Compound, Space group, Theory, μ_spin(Ti) [μ_B]
B19 TiPt, Pmma, optB88-vdW, 0.00
hexagonal Ti5Ge3, P6_3/mcm, optB86b-vdW, 0.00